Formula	Space group	Case	Functional	Remark	Result	measured
ZnMnTe2	P-3m1, No. 164	-	LDA	not the ground state	ΔHf -0.04 eV per atom	-
tetragonal lead titanate	-	-1.2% uniaxial strain along [100]	PW91	-	theoretical lowest direct band-gap energy E_dir 2.765 eV	-
PdCuCo4	P4/mmm, No. 123	-	MACE-MPA-0 (machine-learned potential)	without LO-TO splitting	highest phonon wavenumber at q = 0 (without LO–TO splitting) 302 cm⁻¹	-
Mo2Re2S7Se	P3m1, No. 156	-	optB88-vdW	doubtful: it includes the strain energy of another functional's geometry	ΔHf -0.68 eV per atom	-
RuRhAl2	P2/m, No. 10	P4/mmm order	PBEsol	doubtful: it includes the strain energy of another functional's geometry	relative energy E_rel (reference: Pm ordering) 3.279 meV atom⁻¹	-
w-indium nitride	-	-	HSEsol	-	theoretical bandgap 0.64 eV	band gap 0.7 eV (wurtzite, 298 K, approximate)
Ru2Ni	Fm-3m, No. 225	on the lattice of Fe2Ni	r²SCAN	-	density of states N(E) averaged over approximately EF ± 0.2 eV 1.457 states/eV per atom; average vF 3.918 10⁵ m/s; largest local magnetic moment (spin contribution) 0.000 μB	-
Cs2Cd2Br3F3	R-3m, No. 166	-	PBEsol	-	single-crystal elastic constant C13 26.39 GPa; single-crystal elastic constant C33 60.50 GPa; single-crystal elastic constant C44 18.06 GPa; Hill-averaged Poisson ratio 0.293; polycrystalline P-wave velocity 3.578 km s⁻¹; polycrystalline transverse sound velocity 1.937 km s⁻¹	-
ScPb2TaS6	Fm-3m, No. 225	-	PBEsol	-	mass per unit volume 6.098 g/cm³; mean NN distance 2.599 angstrom; unit-cell edge length a 9.680 angstrom; ⟨d⟩ from the S site to its 2 NNs 2.420 angstrom	-
GeC3O8	C2	+2% uniaxial strain along [100]	CHGNet 0.3.0+D3(BJ) (machine-learned potential)	-	energy relative to the unstrained structure 0.968 meV atom⁻¹; σ (uniaxial, tension positive) 1.934 GPa	-
Cu3Ni	I4/mmm, No. 139	+1% uniaxial strain along [100]	WC	doubtful: the average over energy may be far from the value at the Fermi level itself, and can even change the other way	density of states N(E) averaged over approximately EF ± 0.2 eV 0.464 states/eV per atom	-
BaPbPI	Pmm2	-	PW91	-	V/N 48.7 Å³ per atom	-